DFT results

| Formula | Symmetry | Case | Method | Result | observed |
|---|---|---|---|---|---|
| MgZn₅CdSe₇ | No. 8 | - | HSE06 | calculated direct gap E_g,dir 2.281 eV | - |
| ordered KTe₀.₅Se₁.₅ | No. 9 | - | HISS | calculated direct gap E_g,dir 2.929 eV | - |
| ordered Mg₀.₈Zn₀.₂O | No. 71 | - | PBEsol | calculated direct gap E_g,dir 3.499 eV | - |
| AlB2PAs2 | Imm2 | at 15 GPa | HSE06 | calculated direct gap E_g,dir 1.812 eV | - |
| KLi₂F₃ | No. 139 | - | HSE06 | calculated direct gap E_g,dir 9.404 eV; hole effective mass m_h* harmonically averaged over directions 2.054 m_0 | - |
| Hf₂Zr₂S₃Se₅ | No. 156 | (0001) plane strained biaxially by +1.5% | rVV10 | calculated direct gap E_g,dir 0.970 eV | - |
| rutile germanium oxide | No. 136 | ε_[001] = +2%, uniaxial | GW (G0W0 from HSE06) | calculated direct gap E_g,dir 4.486 eV | unstrained GeO2 (rutile, P42/mnm): band gap = 4.68 eV |
| chalcopyrite AgGaSe2 | I-42d | +0.8% uniaxial strain along [110] | evGW0@r2SCAN | calculated direct gap E_g,dir 1.374 eV | unstrained AgGaSe2 (chalcopyrite, I-42d): band gap = 1.8 eV (298 K) |
| LaO₂ | No. 12 | - | HSE06 | calculated direct gap E_g,dir 5.717 eV | - |
| K₄NiSb₂S₈ | No. 2 | - | evGW@r2SCAN | calculated direct gap E_g,dir 3.640 eV | - |
| BaO2 | Cmcm | -2.4% uniaxial strain along [010] | B3LYP | calculated direct gap E_g,dir 4.696 eV | - |
| ordered Mg₀.₇₅Zn₀.₂₅O | No. 47 | - | LAK | calculated direct gap E_g,dir 4.589 eV | - |